formula	space group	system	functional	result
tetragonal In1 Pt1 Rh2	I4/mmm, no. 139	point defect Zn_In, site fraction 1/8	PET-MAD-S 1.6 (machine-learned potential)	substitution energy 0.20 eV
Sc2TeSe	P-6m2	neutral Sc vacancy, 36-atom cell, from the pure elements	r2SCAN meta-GGA	defect formation energy 0.46 eV